* otherwise H-terminated 4H-SiC(0001) with bilayer steps, reaction C2H4(g) → C2H4* (addition to dangling bonds; one C atom bonds to each site) at two neighbouring atoms of a step's edge (bare C and bare C), A = 2.62 nm² per surface cell: r2SCAN+rVV10 (remark: a structure isn't fully relaxed; its electronic state is in doubt) C-C distance at the transition state (a bond that the reaction forms, shorter of two) 2.23 Å, C-C distance at the transition state (a bond that the reaction forms, longer of two) 3.51 Å, lower bound on the transition state's imaginary frequency 339 cm-1